Calculated properties

| compound | space group | system | functional | result |
|---|---|---|---|---|
| tetragonal ordered W₁.₅Mo₀.₅Cr | P4/mmm, #123 | - | PET-OMat-S (machine-learned potential) | bulk modulus 268 GPa |
| monoclinic In₂Ga₂S₃Se | Cm, #8 | two-dimensional structure, layer number N = 1 | HSE06+D3 | computed smallest valence-to-conduction band gap at the same k-point 2.901 eV |